Computed values

crystal; case; theory; ΔE_sub [eV]
melanothallite (Cu2OCl2); P at the O position (PO), 1 in every 6 substituted; r2SCAN; 1.64